Calculated properties

| Formula | Case | Method | Remark | Result |
|---|---|---|---|---|
| hydroxylated wurtzite ZnO(0001) (5.6 bridging OH/nm²) | surface Zn atom (bonded to 3 O, and to S of the adsorbate; 1.3 Å below the adsorbate-free surface's top heavy atom; one of 2 alike) beside the adsorbed product of the step OH* + EtSH → SEt* + H2O, adsorbate coverage of 0.92 per nm² | PBEsol ΔSCF on r²SCAN+rVV10 geometries | its lab check passed, but had no case like this; the slab has an unscreened polarization field; the slab's own field lowers the top's lines by roughly 0.2 eV against the substrate's; the product may have lower forms | core-level Zn 2p3/2 binding-energy shift (relative to the substrate's own line) 0.31 eV |
| bare a-InGaZnO<sub>4</sub> | surface Zn atom (bonded to 3 O, and to N of the adsorbate; 1.7 Å below the adsorbate-free surface's top heavy atom) beside intact adsorbed N2O, adsorbate coverage of 0.86 per nm² | r²SCAN ΔSCF on r²SCAN+rVV10 geometries | its lab check passed, but had no case like this; one small patch, and a learned potential made the glass | core-level Zn 2p3/2 binding-energy shift (relative to the substrate's own line) 0.69 eV; initial-state part of the Zn 2p3/2 shift (relative to the substrate's own line) 0.60 eV; final-state (screening) part of the Zn 2p3/2 shift (relative to the substrate's own line) 0.09 eV |